DFT results

At the DFT-r2SCAN level, ScFe<sub>3</sub>Co<sub>8</sub>Ga<sub>4</sub> (R-3m) shows a nearest-neighbour Co–Ga distance of 2.42 Å, a nearest-neighbour Fe–Co distance of 2.43 Å and a nearest-neighbour Sc–Co distance of 2.52 Å.

At the DFT-r2SCAN level, Dy<sub>2</sub>OS<sub>2</sub> (Pnma) shows an elastic modulus c<sub>44</sub> of 31.4 GPa, an elastic modulus c<sub>55</sub> of 40.6 GPa and an elastic modulus c<sub>66</sub> of 28.2 GPa.